1. rutile TiO2 [P42/mnm, tetragonal], vacancy on the O sublattice (V_O), charge +1, spin 1/2, about Cs symmetry, nucleus: Ti with 6 O at 1.91 to 1.99 Å, 3.51 Å from the atom with the most spin: HSE (remark: hardly checked against measurements for such a metal; the defect's images may have set the spin's place; much of the isotropic part may be the PAW potential's error; its structure isn't quite that of the measured centre; the orbital term is left out, and may be large) isotropic ⁴⁷Ti hyperfine coupling a -3.24 MHz